Simulation summary

[RPBE] O-decorated Σ5 (210)[001] symmetric tilt GB in face-centred cubic Ir, 1.21 solute atoms/nm² (remark: the same calculation in r2SCAN missed its lab check): strongest-binding-site segregation energy, relative to the most stable site in bulk Ir (negative if bound) = -1.24 eV